DFT-r2SCAN run on YPaO4 (yttrium protactinium oxide) (I41/amd) finished: modulus of rigidity (G) = 88 GPa, Young's modulus of elasticity = 232 GPa
r2SCAN+rVV10 run on ordered Mg0.2Zn0.8S (I-4) finished: modulus of rigidity (G) = 31 GPa, Young's modulus of elasticity = 82 GPa
r2SCAN+U run on gamma-Cu2V2O7 finished: modulus of rigidity (G) = 40 GPa, Young's modulus of elasticity = 103 GPa
DFT-r2SCAN run on intermetallic Ca9Pd (Cmcm) finished: modulus of rigidity (G) = 9 GPa, Young's modulus of elasticity = 24 GPa
r2SCAN+rVV10 run on intermetallic Na2InAlSn4 (P21) finished: modulus of rigidity (G) = 23 GPa, Young's modulus of elasticity = 58 GPa
DFT-r2SCAN run on ordered Ga1.5Al1.5O4 (Cm) finished: modulus of rigidity (G) = 62 GPa, Young's modulus of elasticity = 156 GPa
DFT-r2SCAN run on ScTi3B6C (R3m) finished: modulus of rigidity (G) = 239 GPa, Young's modulus of elasticity = 538 GPa
r2SCAN+rVV10 run on PaRu3C (protactinium ruthenium carbide) (Pm-3m) finished: modulus of rigidity (G) = 85 GPa, Young's modulus of elasticity = 231 GPa
r2SCAN+U run on LaCuO3 (lanthanum copper oxide) (Cmme) finished: modulus of rigidity (G) = 42 GPa, Young's modulus of elasticity = 114 GPa
DFT-r2SCAN run on ordered Sn0.5Ge0.5O2 (Cmmm) finished: modulus of rigidity (G) = 118 GPa, Young's modulus of elasticity = 302 GPa
DFT-r2SCAN run on Fe2Ga3N5 (iron gallium nitride) (Cmc21) finished: modulus of rigidity (G) = 86 GPa, Young's modulus of elasticity = 225 GPa
DFT-r2SCAN run on Ba4NiP2 (I-42d) finished: modulus of rigidity (G) = 16 GPa, Young's modulus of elasticity = 41 GPa
r2SCAN+U run on CaTi4O8 (calcium titanium oxide) (P-1) finished: modulus of rigidity (G) = 52 GPa, Young's modulus of elasticity = 131 GPa
DFT-r2SCAN run on intermetallic Cu4HgSn (F-43m) finished: modulus of rigidity (G) = 41 GPa, Young's modulus of elasticity = 109 GPa
r2SCAN+U run on La2Cu2O5 (lanthanum copper oxide) (P42/m) finished: modulus of rigidity (G) = 53 GPa, Young's modulus of elasticity = 141 GPa
DFT-r2SCAN run on Y2HfO5 (yttrium hafnium oxide) (Cmcm) finished: modulus of rigidity (G) = 51 GPa, Young's modulus of elasticity = 139 GPa